DFT results

bixbyite In2O3 in Ia-3, Cd on In's site, on the In site with 6 O neighbours at a mean 2.19 Å, net spin 2 μB at charge +1 and 1 μB at charge 0 by HSE (remark: the same atoms are lower as another defect; the host also self-traps holes; such barriers missed their lab check, and real ones can be far lower) -> classical hole-capture energy barrier from the crossing of the configuration-coordinate curves, initial charge 0 0.01 eV, Eb (Marcus), hole capture, q = 0 0.02 eV
β-Si3N4 in P63/m, #176, O-H pair (O_N–H_i), N site, CN = 3 (Si), d_avg = 1.73 Å, M = 1 μB (q = -1), 0 μB (q = -2), metastable at q = -2 by DD-r2SCAN (remark: one charge is never the lowest (negative U); a lower electronic state was found; the pair isn't bound at some charges; such barriers missed their lab check, and real ones can be far lower) -> classical electron-capture energy barrier from the crossing of the configuration-coordinate curves, initial charge -1 0.16 eV, Marcus barrier height for electron trapping at the defect with charge -1 0.14 eV, Eb (Marcus), hole capture, q = -2 2.27 eV
diamond cubic Si in Fd-3m, As on Si's site next to Pt on Si's site, net spin 1 μB at charge 0 and 2 μB at charge -1 by r²SCAN (remark: the spin is unsure; one charge would lose its carrier to a band; such barriers missed their lab check, and real ones can be far lower) -> classical electron-capture energy barrier from the crossing of the configuration-coordinate curves, initial charge 0 0.03 eV, Marcus barrier height for electron trapping at the defect with charge 0 0.03 eV, Eb (Marcus), hole capture, q = -1 1.32 eV
A-La2O3, C dopant on a La site (CLa), M_tot = 3 μ_B at q = +4, M_tot = 2 μ_B at q = +3, metastable state at q = +3 by HSE (remark: it has rearranged away from the named sites; the same atoms are lower as another defect; the spin is unsure; the host also self-traps holes; such barriers missed their lab check, and real ones can be far lower) -> classical hole-capture energy barrier from the crossing of the configuration-coordinate curves, initial charge +3 0.11 eV
monoclinic HfO2 in P21/c, W on Hf's site next to a vacancy of Hf, net spin 1 μB at charge +1 and 0 μB at charge 0, in a metastable form at charge 0 by r²SCAN (remark: one charge is never the lowest (negative U); the host also self-traps holes; from an extrapolated curve; such barriers missed their lab check, and real ones can be far lower) -> classical hole-capture energy barrier from the crossing of the configuration-coordinate curves, initial charge 0 0.01 eV, Eb (Marcus), hole capture, q = 0 0.02 eV
ZnSe, Au dopant on a Zn site (AuZn), N↑ − N↓ equivalent to 1 μB at q = 0 and 0 μB at q = -1 by DD-r2SCAN (remark: from an extrapolated curve; such barriers missed their lab check, and real ones can be far lower) -> classical hole-capture energy barrier from the crossing of the configuration-coordinate curves, initial charge -1 0.62 eV
rutile SnO2, Au dopant on a Sn site (AuSn), N↑ − N↓ equivalent to 0 μB at q = +1 and 1 μB at q = 0 by HSE (remark: the carrier changes its orbital on the way; from an extrapolated curve; such barriers missed their lab check, and real ones can be far lower) -> classical electron-capture energy barrier from the crossing of the configuration-coordinate curves, initial charge +1 0.01 eV
β-Ga2O3 in C2/m, C on O's site next to a vacancy of O, on the O site with 3 Ga neighbours at a mean 1.91 Å and the O site with 4 Ga neighbours at a mean 2.01 Å, net spin 1 μB at charge +1 and 0 μB at charge 0, in a metastable form at charge +1 by r²SCAN (remark: one charge is never the lowest (negative U); the host also self-traps holes; such barriers missed their lab check, and real ones can be far lower) -> classical hole-capture energy barrier from the crossing of the configuration-coordinate curves, initial charge 0 0.11 eV, Eb (Marcus), hole capture, q = 0 0.05 eV
low quartz (SiO2), B interstitial (B_i), M_tot = 1 μ_B at q = +2, M_tot = 0 μ_B at q = +1, metastable state at q = +1 by HISS (remark: one charge is never the lowest (negative U); one vibration describes it poorly; such barriers missed their lab check, and real ones can be far lower) -> classical electron-capture energy barrier from the crossing of the configuration-coordinate curves, initial charge +2 1.67 eV, Marcus barrier height for electron trapping at the defect with charge +2 0.17 eV, classical hole-capture energy barrier from the crossing of the configuration-coordinate curves, initial charge +1 0.18 eV, Eb (Marcus), hole capture, q = +1 0.18 eV
m-ZrO2, native Zr interstitial (Zr_i), N↑ − N↓ equivalent to 0 μB at q = +2 and 1 μB at q = +1 by r²SCAN (remark: a lower electronic state was found; from an extrapolated curve; such barriers missed their lab check, and real ones can be far lower) -> classical electron-capture energy barrier from the crossing of the configuration-coordinate curves, initial charge +2 0.03 eV
ZnGaInO4 in P2/m, #10, Sn-W pair (SnGa–WIn), ordered-cation cell, In site, coordination number 6 (O), d_avg = 2.19 Å, M = 1 μB (q = +3), M = 2 μB (q = +2) by r²SCAN (remark: the same atoms are lower as another defect; the pair isn't bound at some charges; from an extrapolated curve; such barriers missed their lab check, and real ones can be far lower) -> classical electron-capture energy barrier from the crossing of the configuration-coordinate curves, initial charge +3 0.06 eV, Marcus barrier height for electron trapping at the defect with charge +3 0.07 eV, Eb (Marcus), hole capture, q = +2 0.16 eV
AlAs, O dopant on an As site (OAs), N↑ − N↓ equivalent to 0 μB at q = +1 and 1 μB at q = 0 by DD-r2SCAN (remark: such barriers missed their lab check, and real ones can be far lower) -> classical hole-capture energy barrier from the crossing of the configuration-coordinate curves, initial charge 0 0.58 eV, Eb (Marcus), hole capture, q = 0 0.50 eV
GaN, Sc-F pair (Sc_Ga–F_i), N↑ − N↓ equivalent to 0 μB at q = +1 and 1 μB at q = 0 by r²SCAN (remark: the same atoms are lower as another defect; one charge is never the lowest (negative U); one vibration describes it poorly; one charge would lose its carrier to a band; such barriers missed their lab check, and real ones can be far lower) -> classical hole-capture energy barrier from the crossing of the configuration-coordinate curves, initial charge 0 0.68 eV
zincblende Si0.5Ge0.5, P-vacancy pair (PGe–VGe), alloy with ordered site occupancy, spin-only moment 1 μ_B at charge state 0, 0 μ_B at charge state -1 by HISS (remark: the same atoms are lower as another defect; it has rearranged away from the named sites; a lower electronic state was found; the carrier changes its orbital on the way; one vibration describes it poorly; such barriers missed their lab check, and real ones can be far lower) -> classical electron-capture energy barrier from the crossing of the configuration-coordinate curves, initial charge 0 1.06 eV, Marcus barrier height for electron trapping at the defect with charge 0 0.02 eV, Eb (Marcus), hole capture, q = -1 0.16 eV
GaAs, Ta dopant on a Ga site (TaGa), N↑ − N↓ equivalent to 1 μB at q = +1 and 2 μB at q = 0 by HSE (remark: such barriers missed their lab check, and real ones can be far lower) -> classical electron-capture energy barrier from the crossing of the configuration-coordinate curves, initial charge +1 1.31 eV, Marcus barrier height for electron trapping at the defect with charge +1 1.30 eV, Eb (Marcus), hole capture, q = 0 0.58 eV
diamond (C), substitutional Cl (ClC), N↑ − N↓ equivalent to 2 μB at q = +1 and 3 μB at q = 0 by r²SCAN (remark: the spin is unsure; the carrier changes its orbital on the way; from an extrapolated curve; such barriers missed their lab check, and real ones can be far lower) -> classical electron-capture energy barrier from the crossing of the configuration-coordinate curves, initial charge +1 0.92 eV, classical hole-capture energy barrier from the crossing of the configuration-coordinate curves, initial charge 0 0.74 eV